{"compound": "aminated monoclinic HfO2(001), with 3.8 bridging NH2 and 3.8 bridging OH per nm²", "system": "reaction MoO2Cl2 → MoO2Cl* + Cl*, 1.06 nm² cell, gas at 10 Pa", "method": "transition-state theory on optB88-vdW//r²SCAN+rVV10", "remark": "r2SCAN+rVV10 missed its lab check on sticking probabilities; a lower path may exist; the slab has a lower form", "log10 of the forward rate constant from the adsorbed state (s⁻¹) at 250 °C": 6.1}
{"compound": "Si0.5Ge0.5(100), with OH on each dimer's Si and H on its Ge, on alternate sides of the row", "system": "reaction O-H* + MoO2Cl2 → O-MoO2Cl* + HCl, 1.22 nm² cell", "method": "HSE06-D3(BJ)//r²SCAN+rVV10 with a ωB97M-V cluster correction", "remark": "r2SCAN+rVV10 missed its lab check on barriers; one random arrangement of the alloy", "transition-state energy relative to the separated reactants [eV]": -0.28}
{"compound": "amorphous Ta₂O₅ carrying chemisorbed O-Ru(EtCp)* (from Ru(EtCp)(NC4H4) + O-H*, pyrrole eliminated), 4.7 OH per nm²", "system": "reaction Ru(EtCp)* + H2 → RuH(EtCp)* + H* (with that H on an atom that held the fragment), at a gas pressure of 10 Pa, in a 1.27 nm² simulation cell", "method": "transition-state theory on optB88-vdW//r²SCAN+rVV10", "remark": "not checked against measurements; one patch of a glass that a learned potential made; the product can fall back, so it assumes a further step that takes 1 s; the slab has a lower form; with estimated vibrations", "base-10 logarithm of the per-site net rate in s⁻¹ at 150 °C, assuming no competing reactions": -17.3, "base-10 logarithm of the per-site net rate in s⁻¹ at 250 °C, assuming no competing reactions": -16.2, "base-10 logarithm of the per-site net rate in s⁻¹ at 350 °C, assuming no competing reactions": -15.5, "base-10 logarithm of the per-site net rate in s⁻¹ at 450 °C, assuming no competing reactions": -15.0}
{"compound": "amorphous Al2O3 with 7.2 OH per nm², carrying the product of Ru(chd)(CO)3 → Ru(chd)(CO)2* + CO", "system": "reaction Ru(chd)(CO)2* + H2 → RuH(CO)2(chd·H)* (and then RuC8H10O2 leaves to the gas), 1.11 nm² cell, gas at 10 Pa", "method": "transition-state theory on ωB97M-V//r²SCAN+rVV10", "remark": "not checked against measurements; an upper limit; one patch of a glass that a learned potential made; the path runs on past a lower product; the saddle covers only part of the step; the saddle may be that of another motion; the slab has a lower form; with estimated vibrations", "base-10 logarithm of the per-site net rate in s⁻¹ at 150 °C, assuming no competing reactions": -9.5, "base-10 logarithm of the per-site net rate in s⁻¹ at 250 °C, assuming no competing reactions": -6.1, "base-10 logarithm of the per-site net rate in s⁻¹ at 350 °C, assuming no competing reactions": -3.9, "base-10 logarithm of the per-site net rate in s⁻¹ at 450 °C, assuming no competing reactions": -2.4}
{"compound": "amorphous SiO2 with 4.1 OH per nm², carrying the product of O-H* + Ru(cymene)(chd) → O-Ru(cymene)(chd·H)*", "system": "H2 adsorbed, 1.45 nm² cell", "method": "transition-state theory on HSE06-D3(BJ)//r²SCAN+rVV10", "remark": "not checked against measurements; one patch of a glass that a learned potential made; the precursor's own reaction is doubtful; the slab has a lower form", "E_a(molecular desorption, 250 °C) in the Arrhenius rate law [eV]": 0.06, "log10 k_des (k_des in s⁻¹) for desorption of the intact molecule at 150 °C": 11.3, "log10 k_des (k_des in s⁻¹) for desorption of the intact molecule at 250 °C": 11.4, "log10 k_des (k_des in s⁻¹) for desorption of the intact molecule at 350 °C": 11.5, "log10 k_des (k_des in s⁻¹) for desorption of the intact molecule at 450 °C": 11.6}
{"compound": "clean (100)-oriented TiN surface", "system": "MoO2Cl2 adsorbed on a full inhibitor layer of butanoic acid (bound by nPrCOOH → C4H7O2* + ½ H2; 5.6 per nm²), 1.78 nm² periodic slab model", "method": "optB88-vdW//r²SCAN+rVV10", "remark": "not checked against measurements; the adsorbed precursor is ionized, so this holds only at about one per cell", "E_ads of the molecule (negative = bound) [eV]": -0.82}
{"compound": "(0001) facet of hexagonal La₂O₃ bearing 10.0 hydroxyl (OH) groups per square nanometer", "system": "reaction MoO2Cl2 → MoO2Cl* + Cl* at a full inhibitor layer of aniline (bound by aniline + OH* → C6H6N* + H2O; 3.3 per nm²), at a gas pressure of 10 Pa, in a 1.20 nm² simulation cell", "method": "transition-state theory on r²SCAN+rVV10", "remark": "not checked against measurements; from a constrained structure, not a true saddle; other bonds change too; the constraint may raise the top; the product can fall back, so it assumes a further step that takes 1 s; the slab has a lower form; the surface has many forms, and lower ones may exist; with estimated vibrations", "base-10 logarithm of the per-site net rate in s⁻¹ at 250 °C, assuming no competing reactions": -2.4, "base-10 logarithm of the per-site net rate in s⁻¹ at 400 °C, assuming no competing reactions": -4.9, "base-10 logarithm of the per-site net rate in s⁻¹ at 550 °C, assuming no competing reactions": -6.6}
{"compound": "bare Cu(100)", "system": "reaction Ru(tmm)(CO)3 → Ru(tmm)(CO)2* + CO* (Ru(tmm)(CO)3 = tricarbonyl(trimethylenemethane)ruthenium), 1.01 nm² cell, gas at 10 Pa", "method": "transition-state theory on optB88-vdW//r²SCAN+rVV10", "remark": "r2SCAN+rVV10 missed its lab check on sticking probabilities; a higher saddle may lie on the way; the adsorbed molecule has a nearly broken bond", "k_B T² d ln k/dT for the reaction from the adsorbed state at 250 °C [eV]": 0.91, "log10 of the forward rate constant from the adsorbed state (s⁻¹) at 250 °C": 3.9, "log10 of the site-normalised forward rate (s⁻¹) at 250 °C, reverse step neglected": 3.5}
{"compound": "GaN(0001) with 3/4 ML OH and 1/4 ML H₂O on the top-layer Ga atoms", "system": "Mo(CO)6 adsorbed, 1.05 nm² periodic slab model", "method": "transition-state theory on HSE06-D3(BJ)//r²SCAN+rVV10", "remark": "not checked against measurements; the polar slab has an unscreened field; the slab has a lower form", "log10 k_des (k_des in s⁻¹) for desorption of the intact molecule at 150 °C": 12.3}
{"compound": "amorphous MoO3 with 4.1 OH per nm² (a model of molybdenum's native oxide)", "system": "(2,4-dimethylpentadienyl)(ethylcyclopentadienyl)ruthenium adsorbed, 1.46 nm² cell", "method": "optB88-vdW//r²SCAN+rVV10", "remark": "not checked against measurements; an electron probably moves on adsorption; its electronic state is in doubt; one patch of a glass that a learned potential made; the adsorbed molecule is an ion", "E_ads of the molecule (negative = bound) [eV]": -1.80}
{"compound": "bare Ru(0001)", "system": "reaction C3H7O* + H2 → iPrOH + H* at a full inhibitor layer of isopropanol (bound by iPrOH → C3H7O* + ½ H2; 3.8 per nm²), 1.57 nm² cell", "method": "RPBE//r²SCAN+rVV10", "remark": "r2SCAN+rVV10 missed its lab check on layers' densities and losses; a lower path may exist; the adsorbed molecule has a nearly broken bond", "transition-state energy relative to the adsorbed state [eV]": 0.37}
{"compound": "bare W(110)", "system": "reaction MoO2(acac)2 → MoO(acac)2* + O* (MoO2(acac)2 = bis(acetylacetonato)dioxomolybdenum) at a full inhibitor layer of acetylacetone (enol) (bound by Hacac → C5H7O2* + ½ H2; 2.7 per nm²), 1.48 nm² cell", "method": "r²SCAN+rVV10", "remark": "not checked against measurements; other bonds change too; the inhibitors move aside, over an unknown barrier", "ΔE, separated reactants → adsorbed products [eV]": -1.76}